Computed values

When a neutral Ta vacancy in TaNbSi2P2 (P4mm) (24-atom cell) is calculated with mTASK, the density of states within about 0.4 eV of the Fermi level is 0.211 states/eV per atom.